First-principles data

Ca4Ni4Cd (C2/m) was studied in MACE-MPA-0 (machine-learned potential), where its incompressibility equals 45 GPa.
As measured, InSe (phase not stated) has a formation enthalpy of -28 kcal/mol (298 K). InSe (I4/mmm) was studied in MS0, where its ΔH_f equals -0.44 eV/atom.
Within CHGNet 0.3.0 (machine-learned potential), BaCoNi3O8 (R-3m) (remark: without LO-TO splitting) is found to have an ω_max(Γ) of 567 cm⁻¹.
Within PBEsol+DMFT, ScMn2In4 (I4/mmm) is found to have a largest long-lived d-shell local moment in the paramagnetic state of 3.438 μB and a maximum instantaneous local moment of a d shell of 3.604 μB.
Ca4SbSe2Cl (I4/mmm) (keeping the Ca4AsSe2Cl lattice) was studied in MACE-MPA-0 (machine-learned potential), where its elastic stiffness constant C44 equals 21.44 GPa, its Hill-averaged Poisson ratio equals 0.251, its longitudinal wave speed c_L in a polycrystal equals 5.020 km/s, its transverse acoustic velocity v_T in polycrystalline form equals 2.893 km/s and its Debye temperature (elastic) equals 320.4 K.
NaNbO3 (Pm-3m) was studied in DFT-HSE06 (remark: doubtful), where its electron effective mass equals 0.41 m_0.
Within r²SCAN+D3(BJ)-ATM, Ge2H4O2SSe (Pc) (under 2 GPa pressure) is found to have a hole eff. mass (directional harmonic avg.) of 1.022 m_0.
HfZr2NiSi4 (Pm) (-2.25% biaxial strain in the (010) plane, other dimensions held) was studied in MS2, where its theoretical band-gap energy equals 0.00 eV.
Within DFT-PBEsol, SrS3 (Aea2) is found to have a mean atomic volume of 23.9 A^3/atom.
Within r²SCAN+D3(BJ), C4H12Sb10S8 (P-1) (under 2 GPa pressure) is found to have an electron effective mass of 0.76 m_0.
Within SevenNet-l3i5 (machine-learned potential), TiWO5 (Amm2) is found to have a softest optical mode frequency at q = 0 (negative if unstable) of -382.6 cm⁻¹.
KMg4Bi3 (R-3m) was studied in DFT-r2SCAN, where its ΔH_f equals -0.45 eV/atom.